Computed values

Crystal  Space group  Case  Functional  Remark  Defect formation energy [eV]
BiSbTe3  -  neutral Te_Bi defect in a sheet, pure-element reservoirs, 20-atom supercell  PET-OMat-S (machine-learned potential)  -  1.1
rhombohedral AlSc4Y2N7  R-3m  neutral Li_i defect, pure-element reservoirs, 42-atom supercell  HSE06  doubtful: it includes the strain energy of another functional's geometry  2.3
monoclinic AlAg7  C2/m  neutral V_Ag defect (next to 10 Ag and 2 Al), supercell size: 32 atoms, chemical potential limit: Ag-rich  LDA  doubtful: it includes the strain energy of another functional's geometry  1.2
PbBi2SnO6  R-3  neutral Sn-on-Pb antisite, 40-atom cell, from the pure elements  r²SCAN+D3(BJ)  doubtful: it includes the strain energy of another functional's geometry  0.7